DFT results

compound & symmetry & system & method & change in net spin moment caused by a single vacancy [μ_B] \\
\hline
Cu$_2$NiFeS$_4$ & P$\bar{4}$2m & $\mathrm{V_{Cu}}^{0}$ & r2SCAN & 0.00 \\
Nb$_3$Al$_2$C & P4$_1$32 & $\mathrm{V_{Al}}^{0}$ & r2SCAN & 0.00 \\
AgMg$_2$AlTe$_4$ & I$\bar{4}$2m & $\mathrm{V_{Te}}^{0}$ & r2SCAN+rVV10 & 0.00 \\
Zn2OH(OH) & Cmc21 & neutral Zn vacancy & r2SCAN & 0.00 \\
B3 ZnO & - & $\mathrm{V_{Zn}}^{0}$ & r2SCAN+rVV10 & 1.79 \\
Ca$_7$Mn$_8$Si$_{17}$O$_{48}$ & P1 & $\mathrm{V_{Si}}^{0}$ & r2SCAN+U & -2 \\
Ti$_2$W$_2$AlC$_3$ & R$\bar{3}$m & $\mathrm{V_{Al}}^{0}$ & r2SCAN & 0.00 \\
Ca$_3$Sn$_2$Te$_4$ & R$\bar{3}$m & $\mathrm{V_{Ca}}^{0}$ & r2SCAN & 0.00 \\